HSE06 run on CaITeTl, Br substituting for I in a sheet, on 1 of 9 sublattice sites finished: substitutional energy = -0.56 eV
OFR2 run on Se₄SnY₅ (No. 87), Te substituting for Se, on 1 of 12 sublattice sites (remark: doubtful: it includes the strain energy of another functional's geometry) finished: substitutional energy = 0.98 eV
r2SCAN+rVV10 run on CuMo (No. 123), vanadium substituting for Mo, on 1 of 16 sublattice sites finished: substitutional energy = -0.32 eV
AM05 run on Pb₇S₈Sn (No. 123), P substituting for S (site 3 of 4), on 1 of 16 sublattice sites (remark: doubtful: it includes the strain energy of another functional's geometry) finished: substitutional energy = 1.57 eV
HSE06 run on Ca₃OSi (No. 74), C substituting for O, on 1 of 6 sublattice sites (remark: doubtful: it includes the strain energy of another functional's geometry) finished: substitutional energy = 8.57 eV
HSE06 run on Hg2Zn2S3Se (Cm), Br substituting for Se, 1 in 4 finished: substitutional energy = 0.93 eV
PBEsol run on Au₂KRb₃Sb₂ (No. 6), Na substituting for Rb (site 1 of 3), on 1 of 12 sublattice sites finished: substitutional energy = 0.31 eV
PBEsol run on Co₂Ge₄La₃ (No. 12), Si substituting for Ge (3-fold site), on 1 of 12 sublattice sites finished: substitutional energy = -0.14 eV
optPBE-vdW run on Ca3Mg4Ge4 (C2/m), Sb substituting for Ge (6-fold site), 1 in 12 (remark: doubtful: it includes the strain energy of another functional's geometry) finished: substitutional energy = -0.03 eV
r2SCAN run on ordered chalcopyrite P₂SnZn, F substituting for P, on 1 of 16 sublattice sites finished: substitutional energy = -2.02 eV
PET-OMat-S (machine-learned potential) run on HKO (No. 14), Na substituting for K, on 1 of 24 sublattice sites finished: substitutional energy = 0.18 eV
r2SCAN run on ThSi2-type YSi2 (I41/amd), Sc substituting for Y, 1 in 10 finished: substitutional energy = 0.69 eV
MACE-MPA-0 (machine-learned potential) run on AgBiBr₆Cs₂ (No. 139), I substituting for Br, on 1 of 18 sublattice sites finished: substitutional energy = 0.48 eV
r2SCAN+rVV10 run on CV₂ (No. 164), Zr substituting for vanadium, on 1 of 18 sublattice sites finished: substitutional energy = 1.01 eV
PET-OMat-S (machine-learned potential) run on Cl₆CsNb (No. 166), Sn substituting for Nb, on 1 of 4 sublattice sites finished: substitutional energy = 3.40 eV
PBEsol run on Cu₆GaMn (No. 38), Co substituting for Cu (site 2 of 4), on 1 of 24 sublattice sites finished: substitutional energy = 0.10 eV
PBEsol run on Pd6AgSb (P4/mmm), Cd substituting for Ag, 1 in 4 finished: substitutional energy = -0.95 eV
PBEsol run on AgBC4N4 (P-43m), Al substituting for N, 1 in 16 finished: substitutional energy = 4.38 eV
AM05 run on wurtzite AsIn, Se substituting for In, on 1 of 18 sublattice sites (remark: doubtful: it includes the strain energy of another functional's geometry) finished: substitutional energy = 2.23 eV
PBEsol run on Rb2TiBr6 (Fm-3m), Sb substituting for Ti, 1 in 4 finished: substitutional energy = 3.63 eV
r2SCAN run on AgGa₄Ge₃Sr₂ (No. 21), In substituting for Ga (site 2 of 3), on 1 of 12 sublattice sites finished: substitutional energy = 0.32 eV
PBEsol run on NbRu₃Si₂ (No. 123), Mo substituting for Nb, on 1 of 4 sublattice sites finished: substitutional energy = 0.43 eV
PET-OMAD-S (machine-learned potential) run on CoIn₂Zr₆ (No. 189), Hf substituting for Zr (13-fold site), on 1 of 18 sublattice sites finished: substitutional energy = 0.14 eV
HSE06 run on Br₆In₂KSc (No. 146), Cd substituting for In (site 2 of 2), on 1 of 6 sublattice sites (remark: doubtful: it includes the strain energy of another functional's geometry) finished: substitutional energy = 1.03 eV